First-principles data

HSE06 predicts that tetragonal ScPt2Au (P4/mmm) has a density of states within about 0.2 eV of the Fermi level of 0.075 states/eV per atom.